First-principles data

* Ti2Ag2CoCuAl2 (space group P-4m2): DFT-PBEsol K_0 146 GPa
* Sr2CoAl (space group R3m): DFT-PBEsol lowest q = 0 optical phonon frequency ν_opt (minus sign if imaginary) 71.38 cm⁻¹
* TiZnIn2 (space group P4/mmm, No. 123): SevenNet-l3i5 (machine-learned potential) shear modulus (VRH average) 14.28 GPa, modulus of elasticity (Hill average) 40.18 GPa, C11 86.07 GPa, C12 60.77 GPa, C13 63.68 GPa, C33 102.3 GPa
* VW3Se8 (space group Pmm2), -1% biaxial strain in the (010) plane: r²SCAN+D3(BJ) d_max from Se to its first coordination shell 2.526 Å, lattice strain Δd/d_0 of the (010) planes 0.417 %
* Np4O4IBr3 (space group I4mm, No. 107): rev-vdW-DF2 largest local spin magnetic moment μ_spin 3.909 Bohr magnetons
* Ag3In2 (space group C2/m): MACE-MPA-0 (machine-learned potential) (remark: without LO-TO splitting) ω_max(Γ) 162 cm⁻¹
* Ga2B3N5 (space group Cm, No. 8), -0.75% (010) biaxial strain: DFT-HSE06 d_max from N to its first coordination shell 1.673 Å, lattice strain Δd/d_0 of the (010) planes 0.291 %
* Mo3WSe12 (space group Cm): SCAN+rVV10 calculated energy band gap 0.21 eV
* Ni2Mn (space group P-3m1, No. 164): TM (remark: not the ground state) calculated energy band gap 0.00 eV
* Rh (space group R-3m, No. 166), at 4.5 GPa: DFT-r2SCAN volumetric strain -1.531 %
* C6H9TlF3NO (space group P21/c, No. 14): r²SCAN+D3(BJ) (remark: doubtful) m_h* (harmonic average over directions) 7.060 mₑ
* IrCo5Ag2 (space group Amm2, No. 38), ε_[001] = -0.5%, uniaxial: DFT-PBEsol atomic volume 12.6 A^3/atom